Computed values

PET-OMat-S (machine-learned potential) gives Ga1 Re2 Ta1 (space group P4/mmm) an elastic constant C44 of 140.1 GPa, a polycrystalline Poisson's ratio ν (Hill average) of 0.348, a longitudinal sound velocity v_l (polycrystalline) of 4.626 km/s, a shear sound speed (polycrystalline) of 2.235 km/s and an elastic-constant Debye temperature T_D of 299.3 K.
PBEsol predicts that Al1 Sn1 V6 (space group Pm3̄) has an elastic constant C44 of 14.86 GPa, a maximum local spin moment of 0.146 μ_B, a polycrystalline Poisson's ratio ν (Hill average) of 0.435, a longitudinal sound velocity v_l (polycrystalline) of 5.539 km/s, a shear sound speed (polycrystalline) of 1.883 km/s and an elastic-constant Debye temperature T_D of 264.1 K.
HSE06 predicts that La3Sn4Ge2 (space group C2/m) has a bulk modulus B of 60 GPa.
HISS gives N8 Ti3 Y5 (space group R3̄m) (-0.8% axial strain in the [11̄00] direction) an electronic density of states near the Fermi level (within about 0.4 eV) of 0.211 states/eV per atom, an E_strain of 0.949 meV/atom and a σ (uniaxial, tension positive) of -3.087 GPa.